Calculated properties

At the rev-vdW-DF2 level, HI on Si-terminated NbSi₂(101̄2) with 9.8 preadsorbed Si atoms per nm² (slab area 1.53 × 10⁻¹⁴ cm² per cell) (remark: an adsorbed state may be short-lived) shows a I-H bond length within the adsorbate of 1.65 Å.